Computed values

| formula | symmetry | functional | result |
|---|---|---|---|
| Mo₂RuCu | Fm3̄m, no. 225 | DFT-LDA | D(E) averaged from about 0.2 eV below to about 0.2 eV above EF 1.285 states/eV per atom; average Fermi velocity 3.220 10⁵ m/s |
| ZrCuIn | P6₃mc, no. 186 | DFT (PBEsol) | D(E) averaged from about 0.2 eV below to about 0.2 eV above EF 0.321 states/eV per atom; modulus of rigidity (Hill average) 64.83 GPa; polycrystalline Young's modulus (Hill) 163.4 GPa; second-order elastic constant C11 205.6 GPa; second-order elastic constant C12 92.80 GPa; second-order elastic constant C13 70.72 GPa |